Within r2SCAN molecular dynamics, the recoil ejection of AlF from the surface of (100)-oriented aluminum with 3.1 × 10¹⁴ fluorine atoms/cm² added to its bare surface (simulated at 0 K in a 1.27 nm² cell, one trajectory: AlF (3 Al-F bonds to the surface, Al 1.62 Å below the highest atom) kicked as a whole along the outward normal with 8.665 eV, the departing fragment being the kicked atoms plus any ligands held on them, less any that have broken away) is found to have a normal kinetic energy of the departing fragment at 8.83 fs of 6.98 eV, a normal kinetic energy of the departing fragment at 20.6 fs of 3.55 eV, a normal kinetic energy of the departing fragment at 35.71 fs of 1.08 eV, a normal kinetic energy of the departing fragment at 182.38 fs of 1.78 eV, a normal kinetic energy of the departing fragment at 199.02 fs of 1.37 eV and a normal kinetic energy of the departing fragment at 335.87 fs of 0.23 eV. The recoil ejection of HfF from the surface of a-HfO2 with F (reconstructed) (E_kick = 26.12 eV away from the surface along its normal, on HfF as a whole incl. bridging ligands, single run, 4 Hf-O, 2 Hf-F and 1 F-Hf anchoring bonds, Hf 3.49 Å below the topmost atom, 1.19 nm² cell, 0 K, fragment tracked as kicked atoms with attached ligands, dissociated ones removed) was studied in r2SCAN molecular dynamics (remark: a learned potential made the glass), where its normal kinetic energy of the departing fragment at 10.21 fs equals 23.97 eV, its normal kinetic energy of the departing fragment at 21.59 fs equals 19.62 eV, its normal kinetic energy of the departing fragment at 33.96 fs equals 15.49 eV, its normal kinetic energy of the departing fragment at 47.51 fs equals 12.86 eV, its normal kinetic energy of the departing fragment at 60.82 fs equals 11.39 eV and its normal kinetic energy of the departing fragment at 77.79 fs equals 7.78 eV. Within r2SCAN molecular dynamics, the recoil ejection of Cu from the surface of Cu(100), with half a layer of Cl in fourfold hollows (c(2×2)) (kick along the outward normal to the Cu atom, which has 8 Cu-Cu and 2 Cu-Cl bonds to the surface and lies 1.66 Å below the highest atom, 1.01 nm² cell at 0 K, one trajectory after a recoil of 6.634 eV, the departing fragment being the kicked atoms with any ligands that hung on them, less any that have broken away) is found to have a normal kinetic energy of the departing fragment at 13.2 fs of 5.96 eV, a normal kinetic energy of the departing fragment at 24.2 fs of 4.84 eV, a normal kinetic energy of the departing fragment at 38.9 fs of 4.09 eV, a normal kinetic energy of the departing fragment at 51.82 fs of 3.85 eV, a normal kinetic energy of the departing fragment at 68.02 fs of 3.37 eV and a normal kinetic energy of the departing fragment at 85.64 fs of 2.69 eV.